Simulation summary

r2SCAN+rVV10 gives Rb2BiNpS4 (space group P2/m) an E above hull of 0.0 meV/atom, a cohesion energy of 4.11 eV atom⁻¹, a ρ_calc of 5.42 g/cm³ and a formation energy E_f calculated with spin–orbit coupling (SOC) of -1.363 eV atom⁻¹.
r2SCAN+rVV10 gives ordered GaSb0.75As0.25 (space group I-42m, no. 121) an ab-plane effective electron mass of 0.072 m0 and a conduction-band effective mass along c of 0.073 m0.
r2SCAN+rVV10 gives Cu2VS4 (space group P-42m) a single-crystal elastic constant C11 of 103 GPa, a single-crystal elastic constant C12 of 13.9 GPa, a single-crystal elastic constant C13 of 13.7 GPa, a single-crystal elastic constant C33 of 25.6 GPa, a single-crystal elastic constant C44 of 3.5 GPa and a single-crystal elastic constant C66 of 21.0 GPa.
HSE gives NpPuO6 (space group P-1) a calculated smallest direct gap of 2.54 eV.
r²SCAN predicts that Zr2PtAuAl2 (space group P-6m2) (remark: metallic, and in good metals electrons carry most of the heat) has a K/μ of 2.22, a longitudinal speed of sound of 4.90 km s⁻¹, a shear wave velocity of 2.60 km s⁻¹, an average acoustic velocity of 2.91 km s⁻¹, a T_D of 331 K and a theoretical minimum κ_L of 0.82 W/m·K.
r²SCAN predicts that Ti2RuRh9 (space group P4/mmm, no. 123) has a worst-axis resistivity scaling figure of merit ρ_0 × λ of 16.4 ×10⁻¹⁶ Ω m².
r2SCAN+U gives Ca2HfVO6 (space group P21/c, no. 14) a magnitude of the V spin magnetic moment with spin-orbit coupling of 0.80 μ_B and a total spin mag. moment incl. SO coupling of 1.00 μB per formula unit.
r2SCAN+rVV10 shifted to the HSE06 gap predicts that Cs3TmSc2Te6 (space group C2/m, no. 12) (remark: 4f levels left out) has a calculated absorption edge offset above E_g of 0.71 eV, an E_onset (direct absorption, α = 10/μm) of 2.49 eV, a direct contribution to the absorption coefficient at 589 nm of 0.00 per μm and an ideal solar cell efficiency η (thickness L = 0.5 μm, direct absorption) of 10.1 %.
r2SCAN+U+rVV10 predicts that C4H12Mo5N2O16 (space group C2/c, no. 15) has a number of electrons in occupied 2p states per N atom of 3.6, a barycentre of the filled part of the N 2p band referenced to the valence band edge E_v of -6.54 eV, a number of electrons in occupied 1s states per H atom of 0.6, a barycentre of the filled part of the H 1s band referenced to the valence band edge E_v of -5.28 eV, a number of electrons in occupied 4d states per Mo atom of 3.3 and a barycentre of the filled part of the Mo 4d band referenced to the valence band edge E_v of -3.83 eV.
r2SCAN with spin–orbit coupling predicts that Hf6CrAl2 (space group P-62m) has a magnetic anisotropy constant K of 1.01 MJ/m³ and a magneto-crystalline anisotropy energy E_MCA of 1.1 meV per magnetic atom.
r2SCAN+U+rVV10 shifted to the HSE06 gap predicts that FrCoBr3 (space group P63/mmc, no. 194) has an E_onset (direct absorption, α = 1/μm) of 3.94 eV, a calculated absorption edge offset above E_g of 0.11 eV, an E_onset (direct absorption, α = 10/μm) of 4.37 eV, a direct contribution to the absorption coefficient at 589 nm of 0.00 per μm and an ideal solar cell efficiency η (thickness L = 0.5 μm, direct absorption) of 0.1 %.
r²SCAN predicts that TaV2C (space group Cmcm, no. 63) has a bulk modulus K of 270 GPa.
r²SCAN gives Fe2Rh9Cu (space group P4/mmm, no. 123) a DOS at E_F of 0.94 per eV per atom.
r²SCAN predicts that Mg2PdF8 (space group C2/m) has an electron effective mass m_e* at 5° from a of 3.5 m0, a m_e*[010] of 6.2 m0 and a conduction-band effective mass at 5° from the normal to the (001) plane of 17 m0.
r²SCAN gives La4Ag2Au3 (space group C2/m, no. 12) a mean La Bader volume of 23.8 Å³, a mean Ag Bader volume of 26.2 Å³ and a mean Au Bader volume of 29.7 Å³.
r²SCAN predicts that Y2PSe (space group I41/amd, no. 141) has an average net Bader charge per Y atom of 1.79 e, an average net Bader charge per P atom of -2.03 e and an average net Bader charge per Se atom of -1.54 e.